When the (10-10) surface of Pb6STe5 (P-3m1) (11.7 Å film) is calculated with HISS+SOC, the calculated band gap is 0.59 eV.
We ran PBEsol on Ir$_5$WV$_4$ (#123) and found that its calculated band gap is 0.00 eV.
We ran PBEsol on the CaBaGe (100) surface (#62) (t$_{film}$ = 12.7 Å) and found that its calculated band gap is 0.00 eV.
We ran HSE06 on Nb$_4$Ti$_4$Ta (#42) and found that its calculated band gap is 0.00 eV.
We ran HSE03 on the InMg$_2$Ca$_8$ (010) surface (#44) (t$_{film}$ = 8.8 Å) and found that its calculated band gap is 0.00 eV.
We ran PBEsol+DMFT on Al$_4$Co$_2$Ir (#166) and found that its calculated band gap is 0.00 eV.
When a slab cut parallel to the (11-20) plane of RhKF$_6$ (with a thickness of about 8 Å) is calculated with HSE06 (remark: doubtful), the calculated band gap is 1.98 eV.
We ran HSE06 on the GaLaSe$_2$ (001) surface (#63) (t$_{film}$ = 8.4 Å) (remark: doubtful: the gap is so narrow that the bands may be crossed or inverted) and found that its calculated band gap is 0.13 eV.
When InRhO3 (Pnma) is calculated with HSE06, the calculated band gap is 2.22 eV.
We ran HSE06 on BiAg$_3$O$_4$ (#218) and found that its calculated band gap is 0.00 eV.
When the Pd$_3$RuSc$_4$ (110) surface (#123) (t$_{film}$ = 9.1 Å) is calculated with HSE06, the calculated band gap is 0.00 eV.
We ran PBEsol on CuY$_3$ (#123) and found that its calculated band gap is 0.00 eV.